Computed values

Ru3Si4 (#12) by SevenNet-l3i5 (machine-learned potential) (remark: without LO-TO splitting) → highest zone-center phonon frequency 462 cm⁻¹
ZrPtGe2 (#129), under 2 GPa pressure by DFT (PBEsol) → volume 16.7 Å³ per atom
Ta3ReS8 (P-6m2) by r2SCAN+D3(BJ) → formation energy -1.05 eV per atom
IrCo2Cu2Al (#44) by PET-OMat-S (machine-learned potential) → volume 12.6 Å³ per atom
NaSr2Fe2N3 (#9) by PET-OMat-S (machine-learned potential) → bulk modulus 58 GPa
Sc4CoPd2Zn (#166) by mBEEF → volume 17.5 Å³ per atom
MgTiAg4 (#65) by r2SCAN+SOC → calculated band gap 0.00 eV
Al7P4As3 (#160) by PBE0-1/3 → calculated band gap 3.11 eV
V2MoO8 (#35), [100] axis strained uniaxially by -0.75% by evGW0@PBEsol → calculated band gap 2.49 eV
ordered HfSn0.5Ge0.5O4 (#119), strained +2.25% in shear between [110] and [001] by AM05 → calculated band gap 3.22 eV
MgCd5ZnTe7 (#160), [11-20] axis strained uniaxially by +2% by DFT-LDA → calculated band gap 0.59 eV
TiNb3C4 (#25) by DFT-LDA (remark: doubtful: it includes the strain energy of another functional's geometry) → formation energy -0.27 eV per atom
KNa2Cl3 (#164) by DFT-LDA → shear modulus (Hill average) 15.06 GPa, Young's modulus (Hill average) 38.55 GPa, elastic constant C11 46.46 GPa, elastic constant C12 16.64 GPa, elastic constant C13 23.03 GPa
Ru2Co3PtAl2 (#47) by DFT (PBEsol) (remark: doubtful: it relaxed to a cell whose proportions differ from the given one's by over 8%) → density of states within about 0.2 eV of the Fermi level 1.086 states/eV per atom
NaBrF6 (#166) by HSE06+BSE → binding energy of the lowest direct exciton 2.632 eV, energy of the lowest bright exciton 2.389 eV
V9Re4 (#166) by PET-OMat-S (machine-learned potential) → bulk modulus 231 GPa
AgBC4As4 (#215) by DFT (PBEsol) → refractive index at 193 nm 1.485, extinction coefficient at 193 nm 0.951, long-wavelength refractive index (mean over directions) 2.036, birefringence (extraordinary less ordinary index) 0.000
Sn3Ge7Pb6 (R3m) by DFT (PBEsol) → density of states within about 0.4 eV of the Fermi level 0.200 states/eV per atom
CsBiS2 (#160) by DFT (PBEsol) → elastic constant C13 26.02 GPa, elastic constant C33 76.59 GPa, elastic constant C44 21.27 GPa, Poisson's ratio (Hill average) 0.280, longitudinal speed of sound in a polycrystal 3.458 km/s, transverse speed of sound in a polycrystal 1.912 km/s
YFeCd5 (#123), ε_biax = +1.6% in the (110) plane by DFT (PBEsol) (remark: not the ground state) → density of states within about 0.4 eV of the Fermi level 0.862 states/eV per atom, largest spin moment on one atom 2.582 μB, energy relative to the unstrained cell 3.625 meV/atom, mean in-plane stress, positive in tension 1.546 GPa
CuPtO3 (R-3) by MACE-MPA-0 (machine-learned potential) → volume 11.2 Å³ per atom
CaCu3SiGe3O12 (#148) by DFT (r2SCAN) → volume 9.1 Å³ per atom
C3H5NS2 (#2) by rVV10 → mean electron effective mass 3.12 electron masses
ordered Al0.75Ga0.25PS3Se (#1), ε_biax = +0.5% in the (001) plane by DFT (r2SCAN) → volume 23.9 Å³ per atom